{"compound": "clean Si(001)-(2×1) with rebonded SB steps", "system": "reaction GeH4(g) → GeH3* + H* (dissociative adsorption) at two neighbouring rebonded atoms at a step's foot (bare Si and bare Si), cell cross-section 4.73 nm² parallel to the surface", "method": "r²SCAN+rVV10", "remark": "this method missed its lab check on barriers; other bonds change too; the steps were kept buckled, though a level form with spins is lower in some methods", "activation energy from the adsorbed state [eV]": 0.22}
{"compound": "amorphous SiO2 with 4.1 OH per nm²", "system": "etch step (*O)2SiF(OH) + HCl(g) → (*O)SiClF(OH) + *OH (HCl breaking the Si-O back bond), at a site where one Si atom starts bonded to F at 1.59, O at 1.59, O at 1.61, O at 1.63 Å, 1.45 nm² cell", "method": "r²SCAN+rVV10", "remark": "this method missed its lab check on barriers; one patch of a glass that a learned potential made; one site of one small amorphous model; the reference surface relaxed to a lower form; the surface is metastable, as it has a lower form", "activation energy from the adsorbed state [eV]": 1.32, "apparent activation barrier relative to the separated reactants [eV]": 0.80, "activation energy of the reverse reaction [eV]": 0.49}